According to G0W0 with spin-orbit coupling, Li₈TlPb₂BiO₁₂ [P2, #3] has a calculated band gap of 2.21 eV.
At the r2SCAN+rVV10 level, AlSbSi₂As₈Te₆ [R3, #146] shows a calculated band gap of 1.09 eV.